First-principles data

r2SCAN+rVV10 predicts that the band of the bend of OH bonded to Ga (the lower in wavenumber of 2 such; one mode per cell) at the reacting site before the step O-GaMe2* + H2O → O-GaMe(OH)* + CH4 (earlier: GaMe3 binds at O-H and loses Me as CH4) on amorphous InGaZnO4 with 6.9 OH/nm² (supercell cross-section 1.2 nm²) (remark: such values missed their lab check in r2SCAN+rVV10; one small patch, and a learned potential made the glass) has a harmonic wavenumber of 818 cm-1 and a harmonic wavenumber with D in place of H of 590 cm-1.
PBEsol predicts that the band of the antisymmetric C-H stretch of CH3 bonded to Si (2 modes per cell) at the reacting site before the step F* + SiMe3* → SiMe3F (earlier: SiMe3F dissociates at its bond to F) on bare Mo(110) (1.1 nm² cell) (remark: such values missed their lab check in r2SCAN+rVV10) has a harmonic wavenumber (intensity-weighted mean) of 3030 cm-1.
r2SCAN+rVV10 predicts that the band of the bend of OH bonded to Si (mixed with the C-C stretch of CH3 bonded to C; the lower in wavenumber of 2 such; 2 modes per cell) at the reacting site after the step O-SiMe3* + SiH2(NEt2)2 → O-SiH2(NEt2)* + SiMe3(NEt2) (earlier: SiMe3(NMe2) binds at O-H and loses NMe2 as HNMe2) on α-cristobalite SiO2(101) with 4.9 single silanols per nm² (1.6 nm² cell) (remark: such values missed their lab check in r2SCAN+rVV10; the product may have lower forms) has a harmonic wavenumber (intensity-weighted mean) of 1029 cm-1 and a harmonic wavenumber with D in place of H of 821 cm-1.
rev-vdW-DF2 predicts that the band of the C-H stretch of CH bonded to two C and Ru (4 modes per cell) at the reacting site after the step N-H* + Ru(EtCp)(dmpd) → N-Ru(EtCp)* + Hdmpd (dmpd = 2,4-dimethylpentadienyl) on β-Si3N4(0001) (NH2: 6.0 nm⁻², NH: 6.0 nm⁻²) (supercell cross-section 1.5 nm²) (remark: such values missed their lab check in r2SCAN+rVV10; the product may have lower forms) has a harmonic wavenumber (intensity-weighted mean) of 3111 cm-1.
r2SCAN+rVV10 gives the band of the Ir-C stretch of CH2 bonded to C and Ir (one mode per cell) at the reacting site before the step Et* + H* → C2H6 (earlier: C2H6 dissociates at a bond to H) on bare Ir(111) (1.0 nm² cell) (remark: such values missed their lab check in r2SCAN+rVV10) a harmonic wavenumber of 482 cm-1 and a harmonic wavenumber with D in place of H of 436 cm-1.
HSE06 at r2SCAN's lattice predicts that Zr-site Si adjacent to Zr-site Mg in monoclinic ZrO2 (charge -2, C1 symmetry, local vibrational mode: the 3rd highest of 3, mainly a stretch of O-Si) (remark: its lab check passed, but had no case like this; the structure may be metastable in r2SCAN) has a harmonic wavenumber of 887 cm-1.
r2SCAN+rVV10 gives the band of the Hf-O stretch of O bonded to two Al and Hf (mixed with the Al-O stretch of O bonded to two Al and Hf; one mode per cell) at the reacting site after the step O-H* + HfBr4 → O-HfBr3* + HBr on hydroxylated α-Al2O3(0001) with a bridging OH density of 15.3 nm⁻² (supercell cross-section 1.4 nm²) (remark: such values missed their lab check in r2SCAN+rVV10; the product may have lower forms) a harmonic wavenumber of 762 cm-1 and a harmonic wavenumber with D in place of H of 759 cm-1.
HSE06 at r2SCAN's lattice predicts that a Zn monovacancy adjacent to Zn-site Al in ZnO (charge -1, C1 symmetry, local vibrational mode: the highest of 7 found about its light atoms, mainly a stretch of O-Al) (remark: its lab check passed, but had no case like this; the defect has a further local mode, which wasn't calculated) has a harmonic wavenumber of 813 cm-1.
r2SCAN+rVV10 gives the band of the skeletal bend at CH bonded to two C and N (mixed with the rock of CH3 bonded to C; the 2nd highest in wavenumber of 3 such; one mode per cell) at the reacting site after the step SiH3(NiPr2) → SiH3* + NiPr2* on adsorbate-free Ru(0001) (supercell cross-section 1.0 nm²) (remark: such values missed their lab check in r2SCAN+rVV10; the product may have lower forms) a harmonic wavenumber of 364 cm-1 and a harmonic wavenumber with D in place of H of 308 cm-1.
HSE06 at r2SCAN's lattice gives the N self-interstitial adjacent to Al-site Y in AlN (charge 0, Cs symmetry, local vibrational mode: the only one, mainly a stretch of N-N) a harmonic wavenumber of 1410 cm-1.
PBEsol at r2SCAN's lattice gives a H interstitial adjacent to O-site F in cubic Sc2O3 (Ia-3) (charge -1, C1 symmetry, local vibrational mode: the 2nd highest of 3) a harmonic wavenumber (80-site cell, one k-point) of 1219 cm-1.
r2SCAN+rVV10 gives a gain peak (mostly the bend of CH bonded to two C and Ru) in the infrared difference spectrum (after less before, reacting groups only, field normal to the surface, 20 cm-1 line width) of the step Si-H* + Ru(EtCp)(dmpd) → Si-Ru(EtCp)* + Hdmpd (dmpd = 2,4-dimethylpentadienyl) on Si(100)-(2×1), with one H on each dimer atom (1.2 nm² cell) (remark: the product may have lower forms) a harmonic wavenumber of 1328 cm-1.
PBEsol predicts that the band of the rock of CH3 bonded to N (mixed with the antisymmetric deformation of CH3 bonded to N; the highest in wavenumber of 3 such; 3 modes per cell) at the reacting site after the step S-H* + Hf(NMe2)4 → S-Hf(NMe2)3* + HNMe2 on (SH + H)/Ge(100)-(2×1) with one pair on every dimer and all pairs oriented alike along the row (supercell cross-section 1.3 nm²) (remark: the product may have lower forms) has a harmonic wavenumber (intensity-weighted mean) of 1241 cm-1.
HSE06 at r2SCAN's lattice gives a H interstitial in ZnTe (charge -1, C2v symmetry, local vibrational mode: the 2nd highest of 4) a harmonic wavenumber (64-site cell, one k-point) of 1043 cm-1.
HSE06 at r2SCAN's lattice predicts that N on As's site next to S on As's site in zinc-blende GaAs (F-43m) (charge +1, Cs symmetry, local vibrational mode: the 3rd highest of 3) (remark: the cell may be too small) has a harmonic wavenumber (64-site cell, one k-point) of 438 cm-1.
r2SCAN+rVV10 gives the band of the symmetric C-H stretch of CH3 bonded to Si (3 modes per cell) at the reacting site after the step SiMe3(NMe2) → SiMe3* + NMe2* on bare Al(111) (1.1 nm² cell) (remark: such values missed their lab check in r2SCAN+rVV10; the product may have lower forms) a harmonic wavenumber (intensity-weighted mean) of 3000 cm-1, an anharmonic wavenumber (Morse estimate) of 2873 cm-1 and a harmonic wavenumber with D in place of H of 2155 cm-1.
r²SCAN predicts that a F interstitial adjacent to C-site B in 4H-SiC (P6_3mc) (4H polytype, charge +1, Cs symmetry, local vibrational mode: the 2nd highest of 2, in a phonon gap) (remark: its lab check passed, but had no case like this) has a harmonic wavenumber of 667 cm-1 and a harmonic wavenumber (¹⁰B in place of ¹¹B at the defect's B) of 673 cm-1.
PBEsol at r2SCAN's lattice gives In-site Be in bixbyite In2O3 (charge -1, C1 symmetry, local vibrational mode: the highest of 3 found about its light atoms, mainly a stretch of O-Be) (remark: its lab check passed, but had no case like this) a harmonic wavenumber of 763 cm-1.
rev-vdW-DF2 predicts that the band of the antisymmetric C-H stretch of CH3 bonded to In (4 modes per cell) at the reacting site after the step O-H* + InMe3 → O-InMe2* + CH4 on hydroxylated monoclinic HfO2(-111) slab carrying 2.3 bridging and 2.3 terminal OH groups per square nanometer (supercell cross-section 1.3 nm²) (remark: such values missed their lab check in r2SCAN+rVV10; the product may have lower forms) has a harmonic wavenumber (intensity-weighted mean) of 3030 cm-1.
r2SCAN+rVV10 predicts that the band of the torsion of NH2 bonded to Ga (mixed with the Ga-N stretch of NH2 bonded to Ga; the 2nd highest in wavenumber of 4 such; one mode per cell) on GaN(0001) with NH3 on one quarter of the topmost Ga atoms and NH2 on all the others (supercell cross-section 1.0 nm²) (remark: the slab has an unscreened polarization field) has a harmonic wavenumber of 529 cm-1 and a harmonic wavenumber with D in place of H of 386 cm-1.
PBEsol gives the band of the symmetric W-C stretch of C bonded to O and three W (one mode per cell) at the reacting site after the step Mo(CO)6 → Mo(CO)5* + CO* on adsorbate-free W(110) (supercell cross-section 1.1 nm²) (remark: such values missed their lab check in r2SCAN+rVV10; the product may have lower forms) a harmonic wavenumber of 559 cm-1.
r²SCAN gives a vacancy of Ti next to interstitial H in rutile TiO2 (P42/mnm) (charge -3, Cs symmetry, local vibrational mode: the 2nd highest of 2, a bend or wag of H across its bond to O) (remark: the perfect host has unstable modes in r2SCAN) a harmonic wavenumber of 988 cm-1 and a harmonic wavenumber (¹⁸O in place of ¹⁶O at an O 0.97 Å from the defect's H) of 984 cm-1.
r2SCAN+rVV10 predicts that the band of the C-N stretch of NH bonded to C and two Co (one mode per cell) at the reacting site after the step aniline → NHPh* + H* (aniline dissociates at a bond to H) on adsorbate-free Co(0001) (supercell cross-section 0.8 nm²) (remark: such values missed their lab check in r2SCAN+rVV10; the product may have lower forms) has a harmonic wavenumber of 1217 cm-1 and a harmonic wavenumber with D in place of H of 1142 cm-1.
RPBE at r2SCAN's lattice gives Mg-site Li adjacent to Mg-site B in MgO (charge 0, Cs symmetry, local vibrational mode: the 3rd highest of 4, mostly of atoms other than the defect's B and Li) (remark: its lab check passed, but had no case like this) a harmonic wavenumber of 832 cm-1.
RPBE at r2SCAN's lattice predicts that O-site N adjacent to Hf-site La in ordered Hf0.5Zr0.5O2 (Pc) (polar orthorhombic phase, Hf and Zr in alternate (001) planes, charge 0, at a 4-fold site of O, C1 symmetry, local vibrational mode: the only one, mainly a stretch of O-N) (remark: its lab check passed, but had no case like this; may lie within the host's longitudinal optical band) has a harmonic wavenumber of 793 cm-1.
r2SCAN+rVV10 predicts that the band of the Hf-P stretch of P bonded to Hf and three In (mixed with the symmetric Hf-Cl stretch of Cl bonded to Hf and In; motion of the slab's own bonds; one mode per cell) at the reacting site after the step HfCl4 → HfCl3* + Cl* on clean InP(110) slab (supercell cross-section 1.5 nm²) (remark: noisy force constants; the product may have lower forms) has a harmonic wavenumber of 364 cm-1.